With r2SCAN+rVV10, we obtain for polar orthorhombic (Pca21) Hf0.5Zr0.5O2 with N on 1.56% of the anion sites and F on 1.56% of the anion sites (stress-free, one quasi-random Hf16Zr16O62NF cell) a mean net Bader charge of N of -1.70 e.